Calculated properties

* monoclinic TiSn2S2TeSe3 [Cm]: r²SCAN+D3(BJ) density of states within about 0.4 eV of the Fermi level 0.200 states/eV per atom
* CaIrIn4 [Pmma]: HSE06 density of states within about 0.4 eV of the Fermi level 0.212 states/eV per atom
* VFe2Pt9 [P4/mmm]: r²SCAN+rVV10 density of states within about 0.4 eV of the Fermi level 0.782 states/eV per atom, spin polarisation near the Fermi level -5.66 %, largest spin moment on one atom 3.636 μB
* orthorhombic HfZr2N [Immm], neutral V_Hf, 36-atom supercell: r2SCAN density of states within about 0.4 eV of the Fermi level 0.621 states/eV per atom
* NbMo3S4Se4 [Pmm2], Sb substituting for Se (next to 3 Mo), 1 in 8: rVV10 density of states within about 0.4 eV of the Fermi level 0.538 states/eV per atom
* orthorhombic Ti3SiO [Cmcm], Ge_Si, 1 in every 6 substituted: PBEsol density of states within about 0.4 eV of the Fermi level 0.546 states/eV per atom
* orthorhombic WCrO4 [Cmmm], Bi_W, 1 in every 4 substituted: r2SCAN (remark: not the ground state) density of states within about 0.4 eV of the Fermi level 0.076 states/eV per atom, spin polarisation near the Fermi level 84.51 %, net spin moment of the cell 13 μB, largest spin moment on one atom 2.540 μB
* A15 Nb3In, Hf_Nb, 1 in every 24 substituted: r2SCAN (remark: doubtful: the cells may differ in a second way, such as a distortion that only some of them made, so their differences needn't come from the stated change) density of states within about 0.4 eV of the Fermi level 1.144 states/eV per atom
* monoclinic Y3Ag2Al7 [C2/m]: r2SCAN density of states within about 0.4 eV of the Fermi level 0.338 states/eV per atom
* trigonal Zr3S4Te2 [P3m1], neutral V_Zr (site 2 of 3), 36-atom supercell: LDA (remark: doubtful: the cell, or its vacuum, may be too small for this result) density of states within about 0.4 eV of the Fermi level 0.230 states/eV per atom
* CuCo3Ni2S8 [R3m]: PBEsol density of states within about 0.4 eV of the Fermi level 0.486 states/eV per atom
* Mo2Se3Te [Pm]: MS0 density of states within about 0.4 eV of the Fermi level 0.240 states/eV per atom
* monoclinic Sc4As2SeS [P2/m]: PBEsol density of states within about 0.4 eV of the Fermi level 0.388 states/eV per atom
* Ca2Pt3Cu [R-3m], neutral Ca-on-Pt antisite, 24-atom cell: r2SCAN density of states within about 0.4 eV of the Fermi level 0.400 states/eV per atom
* monoclinic Hf7ZrFe2Ni2As4 [Cm]: BEEF-vdW density of states within about 0.4 eV of the Fermi level 0.723 states/eV per atom
* cubic Ti3Ga2O [P4132], Al_Ga, 1 in every 8 substituted: OFR2 density of states within about 0.4 eV of the Fermi level 0.458 states/eV per atom
* trigonal Au3In4Sb2 [P3m1]: HSE06 density of states within about 0.4 eV of the Fermi level 0.293 states/eV per atom
* tetragonal Ta15PbW16 [I4mm]: r²SCAN+SOC density of states within about 0.4 eV of the Fermi level 0.680 states/eV per atom
* In3B2P2As3 [Cm]: PBEsol (remark: doubtful: it relaxed to a cell whose proportions differ from the given one's by over 8%) density of states within about 0.4 eV of the Fermi level 0.098 states/eV per atom
* monoclinic Pd5Te [C2/m]: vdW-DF3-opt2 (remark: doubtful: the average over energy may be far from the value at the Fermi level itself, and can even change the other way) density of states within about 0.4 eV of the Fermi level 0.847 states/eV per atom
* RuIrO4 [Cmmm], N substituting for O (next to 2 Ir and 1 Ru), 1 in 16: HISS density of states within about 0.4 eV of the Fermi level 0.242 states/eV per atom
* V8W [I4/mmm], Nb substituting for V (14-fold site), 1 in 24: r2SCAN density of states within about 0.4 eV of the Fermi level 1.407 states/eV per atom
* monoclinic Ir3PtNi4Si8 [Pm], neutral V_Si (site 6 of 8), 32-atom supercell: HSE06 density of states within about 0.4 eV of the Fermi level 0.221 states/eV per atom
* orthorhombic La2Y2BiSb [Imma]: PBEsol density of states within about 0.4 eV of the Fermi level 1.124 states/eV per atom, shear modulus (Hill average) 30.81 GPa, Young's modulus (Hill average) 78.67 GPa, highest zone-centre vibration of the computed cell 175.8 cm⁻¹, energy of mixing from LaYBi and LaYSb in the P4/nmm structure 2.180 meV/atom, Poisson's ratio (Hill average) 0.277
* monoclinic TaWS3Se [Cm], Sb_Ta, Sb doping level: 25%: rev-vdW-DF2 density of states within about 0.4 eV of the Fermi level 0.293 states/eV per atom
* monoclinic CaLaAl2Si2 [C2/m]: BEEF-vdW density of states within about 0.4 eV of the Fermi level 0.469 states/eV per atom
* orthorhombic Hf3Ru2NiGa2Al [Amm2]: PBEsol density of states within about 0.4 eV of the Fermi level 0.557 states/eV per atom
* monoclinic Ta3Nb5C4N4 [Cm], P_N (site 4 of 4), 1 in every 12 substituted: r2SCAN density of states within about 0.4 eV of the Fermi level 0.378 states/eV per atom
* hexagonal TiCr6P4 [P-6m2], As_P (6-fold site), As doping level: 25%: vdW-DF density of states within about 0.4 eV of the Fermi level 0.974 states/eV per atom, spin polarisation near the Fermi level 4.42 %, net spin moment of the cell 0.591 μB, largest spin moment on one atom 0.692 μB
* hexagonal Sc2CoAl3 [P63/mmc], neutral V_Sc, 36-atom supercell: HSE12s density of states within about 0.4 eV of the Fermi level 0.383 states/eV per atom
* hexagonal LaCu4Ga6 [P-6m2], neutral La_Cu (8-fold site), 33-atom supercell: HISS density of states within about 0.4 eV of the Fermi level 0.247 states/eV per atom
* tetragonal HfCuSn [P4/nmm]: PBEsol density of states within about 0.4 eV of the Fermi level 0.417 states/eV per atom